[transition-state theory on optB88-vdW//r2SCAN+rVV10] bare ruthenium(0001), reaction SiMe2(C2H4CF3)(NMe2) → SiMe2(C2H4CF3)* + NMe2* (SiMe2(C2H4CF3)(NMe2) = (dimethylamino)dimethyl(3,3,3-trifluoropropyl)silane), surface cell area 1.01 nm², p = 10 Pa (remark: r2SCAN+rVV10 missed its lab check on sticking probabilities; crowded by its periodic images; the product can fall back, so it assumes a further step that takes 1 s; with estimated vibrations): log10(r_net / s⁻¹) per site at 150 °C, competing reactions neglected = -1.1, log10(r_net / s⁻¹) per site at 250 °C, competing reactions neglected = -1.3, log10(r_net / s⁻¹) per site at 350 °C, competing reactions neglected = -2.0, log10(r_net / s⁻¹) per site at 450 °C, competing reactions neglected = -3.9
[transition-state theory on HSE06-D3(BJ)//r2SCAN+rVV10] amorphous SiO₂ with 4.1×10¹⁴ OH/cm², reaction O-H* + Ru(EtCp)(dmpd) → O-Ru(EtCp)* + Hdmpd (Ru(EtCp)(dmpd) = (2,4-dimethylpentadienyl)(ethylcyclopentadienyl)ruthenium) at a full inhibitor layer of trimethoxy(propyl)silane (bound by Si(nPr)(OMe)3 + H* → SiC5H13O2* + CH4O; 2.8 per nm²), less one molecule per cell,, surface cell area 1.45 nm², p = 10 Pa (remark: not checked against measurements; one patch of a glass that a learned potential made; the slab has a lower form; with estimated vibrations): log10(r_net / s⁻¹) per site at 150 °C, competing reactions neglected = -11.4, log10(r_net / s⁻¹) per site at 250 °C, competing reactions neglected = -8.2, log10(r_net / s⁻¹) per site at 350 °C, competing reactions neglected = -6.1
[transition-state theory on optB88-vdW//r2SCAN+rVV10] NH₂/NH-terminated amorphous Si₃N₄ (4.3 NH₂/nm², 4.3 NH/nm²), reaction N-H* + HfCp(NMe2)3 → N-Hf(C5H5)(NMe2)2* + HNMe2 (HfCp(NMe2)3 = (cyclopentadienyl)tris(dimethylamido)hafnium) at a full inhibitor layer of butyltrihydroxysilane (bound by Si(nBu)(OH)3 + NH2* → SiC4H11O3* + NH3; 3.4 per nm²), surface cell area 1.16 nm², p = 10 Pa (remark: not checked against measurements; from a constrained structure, not a true saddle; its edge-sharing tetrahedra may be unusually reactive; one patch of a glass that a learned potential made; the final products' energy is unknown; the slab has a lower form; with estimated vibrations): log10(r_net / s⁻¹) per site at 150 °C, competing reactions neglected = -76.7, log10(r_net / s⁻¹) per site at 250 °C, competing reactions neglected = -62.9, log10(r_net / s⁻¹) per site at 350 °C, competing reactions neglected = -53.4
[transition-state theory on rev-vdW-DF2//r2SCAN+rVV10] amorphous Al₂O₃ with 7.2×10¹⁴ OH/cm², reaction O-H* + GaCl3 → O-GaCl2* + HCl at a full inhibitor layer of (dimethylamino)trimethylsilane (bound by SiMe3(NMe2) + H* → SiC3H9* + C2H7N; 2.7 per nm²), surface cell area 1.11 nm², p = 10 Pa (remark: not checked against measurements; one patch of a glass that a learned potential made; the slab has a lower form; with estimated vibrations): log10(r_net / s⁻¹) per site at 150 °C, competing reactions neglected = -2.0, log10(r_net / s⁻¹) per site at 250 °C, competing reactions neglected = -1.8, log10(r_net / s⁻¹) per site at 350 °C, competing reactions neglected = -1.6
[transition-state theory on optB88-vdW//r2SCAN+rVV10] bare tungsten(110), reaction C5H13O2Si* + H2O → C5H14O3Si + H* at a full inhibitor layer of trimethoxy(propyl)silane (bound by Si(nPr)(OMe)3 → SiC5H13O2* + CH2O* + ½ H2; 2.0 per nm²), surface cell area 1.48 nm², p = 10 Pa (remark: r2SCAN+rVV10 missed its lab check on layers' densities and losses; a lower path may exist; other bonds change too; the loss may only thin the layer; the reference surface relaxed to a lower form; with estimated vibrations): log10(r_net / s⁻¹) per site at 150 °C, competing reactions neglected = -8.8, log10(r_net / s⁻¹) per site at 250 °C, competing reactions neglected = -7.0, log10(r_net / s⁻¹) per site at 350 °C, competing reactions neglected = -5.7, log10(r_net / s⁻¹) per site at 450 °C, competing reactions neglected = -4.8
[transition-state theory on r2SCAN+rVV10] TiN (100), bare, reaction MoF6 → MoF5* + F* at a full inhibitor layer of acetylacetone (enol) (bound by Hacac → C5H7O2* + ½ H2; 3.4 per nm²), surface cell area 1.78 nm², p = 10 Pa (remark: not checked against measurements; a product has no bond to the surface, and might desorb; each molecule is taken to wait as the bound ion; from a constrained structure, not a true saddle; its electronic state is in doubt; the adsorbed precursor is ionized, so this holds only at about one per cell; the product can fall back, so it assumes a further step that takes 1 s; the top may be a constrained point on the way into the layer; with estimated vibrations): log10(r_net / s⁻¹) per site at 250 °C, competing reactions neglected = -2.0, log10(r_net / s⁻¹) per site at 400 °C, competing reactions neglected = 1.1, log10(r_net / s⁻¹) per site at 550 °C, competing reactions neglected = 1.6